Simulation summary

Task: estimate the hybrid DFT (HSE06) result for Pd$_{2}$C in I4/mcm (remark: doubtful).
Answer: calculated energy gap 0.00 eV